Simulation summary

With hybrid DFT (HSE06), we obtain for HfNH [F$\bar{4}$3m] (remark: doubtful) a lowest ω$_{opt}$(Γ) (< 0 if imaginary) of 388.2 cm^-1. With hybrid DFT (HSE06), we obtain for L12 TiIr$_3$ [Pm$\bar{3}$m] (at 20 GPa) a lowest ω$_{opt}$(Γ) (< 0 if imaginary) of 150.8 cm^-1. With PET-OMAD-S (machine-learned potential), we obtain for ZrAgGa [P$\bar{6}$m2] a lowest ω$_{opt}$(Γ) (< 0 if imaginary) of 80.85 cm^-1. With DFT (r2SCAN), we obtain for LuAlO3 [R3c] a lowest ω$_{opt}$(Γ) (< 0 if imaginary) of 105.6 cm^-1. Calculations on MgCuIn [I4mm] with DFT (PBEsol) yield a lowest ω$_{opt}$(Γ) (< 0 if imaginary) of 107.3 cm^-1. With DFT (PBEsol), we obtain for ordered ZnSe$_{0.5}$Te$_{0.5}$ [R3m] a lowest ω$_{opt}$(Γ) (< 0 if imaginary) of 35.50 cm^-1. With PET-OMAD-S (machine-learned potential), we obtain for MgZn$_7$S$_6$Se$_2$ [P3m1] a lowest ω$_{opt}$(Γ) (< 0 if imaginary) of 27.28 cm^-1, an isotropic average of the lattice thermal conductivity tensor at 300 K of 11.85 W/(m·K), a lattice thermal conductivity perpendicular to the c axis at 300 K of 13.68 W/(m·K), a lattice thermal conductivity κ$_L$ along c at 300 K of 8.195 W/(m·K) and an average lattice thermal conductivity of the isotopically pure crystal at 300 K of 12.35 W/(m·K). With HISS, we obtain for Pb$_5$S$_2$Se$_2$Te [R3m] a lowest ω$_{opt}$(Γ) (< 0 if imaginary) of -25.10 cm^-1. Calculations on ZrTeH$_2$ [R3m] with MACE-MPA-0 (machine-learned potential) yield a lowest ω$_{opt}$(Γ) (< 0 if imaginary) of 124.2 cm^-1. Calculations on YCoP$_2$ [I$\bar{4}$m2] with PET-OMat-S (machine-learned potential) yield a lowest ω$_{opt}$(Γ) (< 0 if imaginary) of 165.3 cm^-1. With SevenNet-0 (machine-learned potential), we obtain for Gd$_3$Na$_2$InS$_6$ [C2/m] a lowest ω$_{opt}$(Γ) (< 0 if imaginary) of 53.25 cm^-1. With hybrid DFT (HSE06), we obtain for LaPtSn [P$\bar{6}$m2] (-3.6% biaxial strain in the (11-20) plane, other dimensions held) a lowest ω$_{opt}$(Γ) (< 0 if imaginary) of 88.84 cm^-1. Calculations on PtCl3I [C2/m] (+1.2% biaxial strain in the (001) plane) with PET-MAD-S 1.6+D3(BJ) (machine-learned potential) yield a lowest ω$_{opt}$(Γ) (< 0 if imaginary) of 52.63 cm^-1. With DFT (PBEsol), we obtain for 8H-zinc monosulfide (-2.4% biaxial strain in the (10-10) plane) a lowest ω$_{opt}$(Γ) (< 0 if imaginary) of 31.52 cm^-1. With MACE-MPA-0 (machine-learned potential), we obtain for Ni$_2$AgSb [Fm$\bar{3}$m] a lowest ω$_{opt}$(Γ) (< 0 if imaginary) of 111.4 cm^-1. Calculations on NiPtAg$_2$O$_4$ [P2/m] (+3% uniaxial strain along [010], other dimensions held) with DFT (r2SCAN) yield a lowest ω$_{opt}$(Γ) (< 0 if imaginary) of 14.23 cm^-1.